Calculated properties

Mn substituting for Sb in famatinite Cu3SbS4 (space group I-42m) (1 in 4) was studied in HSE06, where its total spin magnetic moment of the cell equals 2.052 μB and its largest atomic spin magnetic moment equals 3.951 μB.